Simulation summary

When the gas-phase reaction HCl + SiH(OSiH3)3 → H2 + SiCl(OSiH3)3 (second reactant: a molecular model of a hydride; surface modeled: silica) is calculated with ωB97M-V//ωB97X-D3(BJ) (remark: not checked against measurements), the activation enthalpy at 298 K (from separated reactants, singlet path) is 129.8 kJ/mol. We ran PW6B95-D3(BJ)//ωB97X-D3(BJ) on the gas-phase reaction MoOF4 + Si(OH)(OSiH3)3 → MoO(OSi(OSiH3)3)F3 + HF (second reactant: a molecular model of a lone silanol; surface modeled: silica) (remark: not checked against measurements) and found that its activation enthalpy at 298 K (from separated reactants, singlet path) is 3.6 kJ/mol. We ran r2SCAN-D4//PBE0-D3(BJ) on the gas-phase reaction Zn(NHtBu)2 → Zn(NH2)(NHtBu) + Me2C=CH2 (remark: not checked against measurements) and found that its activation enthalpy at 298 K (one step) is 254.5 kJ/mol. When the exchange reaction SiBr$_{4}$(g) + Al(CH$_{3}$)$_{3}$(g) → SiBr$_{3}$CH$_{3}$(g) + Al(CH$_{3}$)$_{2}$Br(g) is calculated with r2SCAN-D4//ωB97X-D3(BJ) (remark: not checked against measurements), the activation enthalpy at 298 K (from separated reactants, singlet path) is 73.5 kJ/mol.